Crystal & Symmetry & System & Theory & Remark & Result \\
\hline
Cu$_{2}$Ni & C2/m, no. 12 & lattice parameters set to PtCu$_{2}$ values & r2SCAN & - & calculated energy gap 0.00 eV \\
Cs2ZnCl4 & I4/mmm & - & PBEsol+D3 & - & Hill-averaged shear modulus G$_{H}$ 8.71 GPa; E$_{Hill}$ 23.23 GPa; c$_{11}$ 43.87 GPa; c$_{12}$ 12.00 GPa; c$_{13}$ 13.94 GPa \\
K2Ca2PAs & P4mm & - & MACE-MPA-0+D3(BJ) (machine-learned potential) & - & Hill-averaged shear modulus G$_{H}$ 11.98 GPa; E$_{Hill}$ 31.58 GPa; c$_{11}$ 50.59 GPa; c$_{12}$ 12.44 GPa; c$_{13}$ 22.11 GPa; c$_{33}$ 46.68 GPa \\
Au$_{2}$Ba & P6/mmm, no. 191 & - & HSE06 & doubtful & avg. Fermi velocity v$_{F}$ 8.261 10⁵ m/s \\